DFT results

hybrid DFT (HSE06) run on Zn_W defect in a free-standing 2H-WSe2 monolayer (remark: a lower bound, as the guest's own compounds aren't counted; not checked against measurements) finished: E_form (neutral, W-rich, hcp Zn reservoir) = 4.39 eV, E_form (neutral, Se-rich, hcp Zn reservoir) = 2.45 eV